Calculated properties

Calculations on Co on Ga's site in Ag2GaAlO4 [P-3m1] with DD-RSH-CAM yield a (0/1-) defect level above the top of the valence band of 1.41 eV and a (0/1-) defect level below the bottom of the conduction band of 1.66 eV. Calculations on an oxygen-site vacancy in Ba$_{3}$Sc$_{4}$O$_{9}$ [R$\bar{3}$m] (Wyckoff site 18h, x = 0.16, y = 0.84, z = 0.78) with r2SCAN with HSE06 band edges (remark: further charges may be stable) yield a (2+/1+) defect level above the top of the valence band of 3.26 eV, a (2+/1+) defect level below the bottom of the conduction band of 1.69 eV, a (1+/0) defect level above the top of the valence band of 3.86 eV and a (1+/0) defect level below the bottom of the conduction band of 1.09 eV.